Simulation summary

Formula  Symmetry  Method  Result
Zr6RuBi2  P-62m  DFT (r2SCAN)  ω_p 2.93 eV; Fermi velocity v_F (rms) 2.90 ×10⁵ m/s; λ × ρ_0 18.2 ×10⁻¹⁶ Ω m²; smallest principal plasma frequency 1.83 eV; ω_p,max 4.36 eV; ρλ along the most favorable axis 8.77 ×10⁻¹⁶ Ω m²
Pt8RhLa3  No. 166  DFT (r2SCAN)  ω_p 2.92 eV; Fermi velocity v_F (rms) 2.82 ×10⁵ m/s; λ × ρ_0 17.5 ×10⁻¹⁶ Ω m²; smallest principal plasma frequency 2.19 eV; ω_p,max 3.23 eV; ρλ along the most favorable axis 14.5 ×10⁻¹⁶ Ω m²
SnRu2Y5  No. 140  DFT (r2SCAN)  ω_p 2.35 eV; Fermi velocity v_F (rms) 2.63 ×10⁵ m/s; λ × ρ_0 25.6 ×10⁻¹⁶ Ω m²; smallest principal plasma frequency 2.22 eV; ω_p,max 2.59 eV; ρλ along the most favorable axis 20.6 ×10⁻¹⁶ Ω m²
HfCe3Rb4Se8  No. 166  r2SCAN+rVV10  ω_p 1.07 eV; Fermi velocity v_F (rms) 1.69 ×10⁵ m/s; λ × ρ_0 77.5 ×10⁻¹⁶ Ω m²; smallest principal plasma frequency 0.91 eV; ω_p,max 1.14 eV; ρλ along the most favorable axis 67.5 ×10⁻¹⁶ Ω m²
TiScO  No. 129  DFT (r2SCAN)  ω_p 2.21 eV; Fermi velocity v_F (rms) 1.99 ×10⁵ m/s; λ × ρ_0 23.1 ×10⁻¹⁶ Ω m²; smallest principal plasma frequency 1.74 eV; ω_p,max 2.93 eV; ρλ along the most favorable axis 14.5 ×10⁻¹⁶ Ω m²
RhFe4  No. 166  DFT (r2SCAN)  ω_p 5.44 eV; Fermi velocity v_F (rms) 6.07 ×10⁵ m/s; λ × ρ_0 12.2 ×10⁻¹⁶ Ω m²; smallest principal plasma frequency 5.37 eV; ω_p,max 5.47 eV; ρλ along the most favorable axis 11.8 ×10⁻¹⁶ Ω m²
In2GaSn3  C2/m  DFT (r2SCAN)  ω_p 6.92 eV; Fermi velocity v_F (rms) 10.0 ×10⁵ m/s; λ × ρ_0 11.1 ×10⁻¹⁶ Ω m²; smallest principal plasma frequency 6.77 eV; ω_p,max 7.02 eV; ρλ along the most favorable axis 10.8 ×10⁻¹⁶ Ω m²
Al3Rh2Y2  No. 12  DFT (r2SCAN)  ω_p 3.94 eV; Fermi velocity v_F (rms) 5.00 ×10⁵ m/s; λ × ρ_0 17.2 ×10⁻¹⁶ Ω m²; smallest principal plasma frequency 3.23 eV; ω_p,max 4.82 eV; ρλ along the most favorable axis 12.8 ×10⁻¹⁶ Ω m²
In5MgCa  No. 123  DFT (r2SCAN)  ω_p 6.07 eV; Fermi velocity v_F (rms) 9.91 ×10⁵ m/s; λ × ρ_0 14.0 ×10⁻¹⁶ Ω m²; smallest principal plasma frequency 5.65 eV; ω_p,max 6.27 eV; ρλ along the most favorable axis 13.4 ×10⁻¹⁶ Ω m²
CuPt2Li6  No. 166  DFT (r2SCAN)  ω_p 5.61 eV; Fermi velocity v_F (rms) 7.95 ×10⁵ m/s; λ × ρ_0 13.1 ×10⁻¹⁶ Ω m²; smallest principal plasma frequency 4.48 eV; ω_p,max 7.38 eV; ρλ along the most favorable axis 8.22 ×10⁻¹⁶ Ω m²
Rh2Si  No. 225  DFT (r2SCAN)  ω_p 7.90 eV; Fermi velocity v_F (rms) 7.86 ×10⁵ m/s; λ × ρ_0 6.37 ×10⁻¹⁶ Ω m²
Au2Y3Si4  No. 12  DFT (r2SCAN)  ω_p 3.40 eV; Fermi velocity v_F (rms) 4.89 ×10⁵ m/s; λ × ρ_0 22.7 ×10⁻¹⁶ Ω m²; smallest principal plasma frequency 2.98 eV; ω_p,max 3.93 eV; ρλ along the most favorable axis 18.4 ×10⁻¹⁶ Ω m²
Zn3Cu2Hf  No. 194  DFT (r2SCAN)  ω_p 4.88 eV; Fermi velocity v_F (rms) 6.04 ×10⁵ m/s; λ × ρ_0 13.8 ×10⁻¹⁶ Ω m²; smallest principal plasma frequency 4.08 eV; ω_p,max 5.23 eV; ρλ along the most favorable axis 12.1 ×10⁻¹⁶ Ω m²
PtAgTe4  No. 12  r2SCAN+rVV10  ω_p 4.41 eV; Fermi velocity v_F (rms) 6.68 ×10⁵ m/s; λ × ρ_0 18.2 ×10⁻¹⁶ Ω m²; smallest principal plasma frequency 3.88 eV; ω_p,max 4.82 eV; ρλ along the most favorable axis 16.0 ×10⁻¹⁶ Ω m²
Pd3CrTi4  No. 123  DFT (r2SCAN)  ω_p 3.31 eV; Fermi velocity v_F (rms) 3.09 ×10⁵ m/s; λ × ρ_0 14.8 ×10⁻¹⁶ Ω m²; smallest principal plasma frequency 2.83 eV; ω_p,max 3.53 eV; ρλ along the most favorable axis 13.2 ×10⁻¹⁶ Ω m²
La5BaTe8  No. 82  r2SCAN+rVV10  ω_p 1.41 eV; Fermi velocity v_F (rms) 1.94 ×10⁵ m/s; λ × ρ_0 49.6 ×10⁻¹⁶ Ω m²; smallest principal plasma frequency 1.33 eV; ω_p,max 1.54 eV; ρλ along the most favorable axis 44.0 ×10⁻¹⁶ Ω m²
Ga6Pr  No. 125  DFT (r2SCAN)  ω_p 4.10 eV; Fermi velocity v_F (rms) 9.90 ×10⁵ m/s; λ × ρ_0 30.5 ×10⁻¹⁶ Ω m²; smallest principal plasma frequency 2.50 eV; ω_p,max 4.70 eV; ρλ along the most favorable axis 23.9 ×10⁻¹⁶ Ω m²
LaYNi2Si2  P-3m1  DFT (r2SCAN)  ω_p 4.49 eV; Fermi velocity v_F (rms) 4.34 ×10⁵ m/s; λ × ρ_0 12.1 ×10⁻¹⁶ Ω m²; smallest principal plasma frequency 2.82 eV; ω_p,max 5.13 eV; ρλ along the most favorable axis 10.1 ×10⁻¹⁶ Ω m²
BiPd5  No. 12  DFT (r2SCAN)  ω_p 3.86 eV; Fermi velocity v_F (rms) 4.66 ×10⁵ m/s; λ × ρ_0 16.3 ×10⁻¹⁶ Ω m²; smallest principal plasma frequency 3.44 eV; ω_p,max 4.05 eV; ρλ along the most favorable axis 14.7 ×10⁻¹⁶ Ω m²
In2AuMg6  No. 189  DFT (r2SCAN)  ω_p 5.26 eV; Fermi velocity v_F (rms) 8.01 ×10⁵ m/s; λ × ρ_0 15.4 ×10⁻¹⁶ Ω m²; smallest principal plasma frequency 4.76 eV; ω_p,max 6.14 eV; ρλ along the most favorable axis 12.4 ×10⁻¹⁶ Ω m²
Mg6RhPd2  P-3m1  DFT (r2SCAN)  ω_p 5.53 eV; Fermi velocity v_F (rms) 6.85 ×10⁵ m/s; λ × ρ_0 12.1 ×10⁻¹⁶ Ω m²; smallest principal plasma frequency 5.17 eV; ω_p,max 5.70 eV; ρλ along the most favorable axis 11.5 ×10⁻¹⁶ Ω m²
SnZnTi4C2  No. 187  DFT (r2SCAN)  ω_p 3.43 eV; Fermi velocity v_F (rms) 4.56 ×10⁵ m/s; λ × ρ_0 19.8 ×10⁻¹⁶ Ω m²; smallest principal plasma frequency 1.28 eV; ω_p,max 4.10 eV; ρλ along the most favorable axis 14.0 ×10⁻¹⁶ Ω m²
Pd2Rh  No. 71  DFT (r2SCAN)  ω_p 6.30 eV; Fermi velocity v_F (rms) 5.74 ×10⁵ m/s; λ × ρ_0 8.66 ×10⁻¹⁶ Ω m²; smallest principal plasma frequency 6.06 eV; ω_p,max 6.73 eV; ρλ along the most favorable axis 7.17 ×10⁻¹⁶ Ω m²
ZrHf2Si  No. 63  DFT (r2SCAN)  ω_p 3.38 eV; Fermi velocity v_F (rms) 3.57 ×10⁵ m/s; λ × ρ_0 15.8 ×10⁻¹⁶ Ω m²; smallest principal plasma frequency 2.09 eV; ω_p,max 4.35 eV; ρλ along the most favorable axis 9.53 ×10⁻¹⁶ Ω m²
CuVSb  No. 129  DFT (r2SCAN)  ω_p 3.91 eV; Fermi velocity v_F (rms) 3.97 ×10⁵ m/s; λ × ρ_0 15.0 ×10⁻¹⁶ Ω m²; smallest principal plasma frequency 2.04 eV; ω_p,max 4.56 eV; ρλ along the most favorable axis 11.7 ×10⁻¹⁶ Ω m²
Zn5Cu5Zr2  No. 47  DFT (r2SCAN)  ω_p 4.21 eV; Fermi velocity v_F (rms) 5.42 ×10⁵ m/s; λ × ρ_0 15.9 ×10⁻¹⁶ Ω m²; smallest principal plasma frequency 3.55 eV; ω_p,max 5.02 eV; ρλ along the most favorable axis 11.6 ×10⁻¹⁶ Ω m²
Ba2Sr6RhIn  Fm-3m  DFT (r2SCAN)  ω_p 2.11 eV; Fermi velocity v_F (rms) 3.35 ×10⁵ m/s; λ × ρ_0 40.3 ×10⁻¹⁶ Ω m²; transport spin polarization 37 %
Au5Ca6P  No. 65  DFT (r2SCAN)  ω_p 3.67 eV; Fermi velocity v_F (rms) 5.32 ×10⁵ m/s; λ × ρ_0 21.1 ×10⁻¹⁶ Ω m²; smallest principal plasma frequency 2.68 eV; ω_p,max 4.40 eV; ρλ along the most favorable axis 15.9 ×10⁻¹⁶ Ω m²
Ag8Ca  No. 139  DFT (r2SCAN)  ω_p 6.48 eV; Fermi velocity v_F (rms) 9.56 ×10⁵ m/s; λ × ρ_0 11.8 ×10⁻¹⁶ Ω m²; smallest principal plasma frequency 6.32 eV; ω_p,max 6.78 eV; ρλ along the most favorable axis 11.0 ×10⁻¹⁶ Ω m²
ZrPt2Ge  No. 63  DFT (r2SCAN)  ω_p 3.89 eV; Fermi velocity v_F (rms) 4.79 ×10⁵ m/s; λ × ρ_0 16.1 ×10⁻¹⁶ Ω m²; smallest principal plasma frequency 2.59 eV; ω_p,max 4.43 eV; ρλ along the most favorable axis 12.4 ×10⁻¹⁶ Ω m²
InV4GeN2  No. 187  DFT (r2SCAN)  ω_p 2.74 eV; Fermi velocity v_F (rms) 2.91 ×10⁵ m/s; λ × ρ_0 20.3 ×10⁻¹⁶ Ω m²; smallest principal plasma frequency 1.65 eV; ω_p,max 3.15 eV; ρλ along the most favorable axis 15.2 ×10⁻¹⁶ Ω m²
AgCuPt  No. 156  DFT (r2SCAN)  ω_p 7.14 eV; Fermi velocity v_F (rms) 9.07 ×10⁵ m/s; λ × ρ_0 8.93 ×10⁻¹⁶ Ω m²; smallest principal plasma frequency 5.92 eV; ω_p,max 7.67 eV; ρλ along the most favorable axis 7.61 ×10⁻¹⁶ Ω m²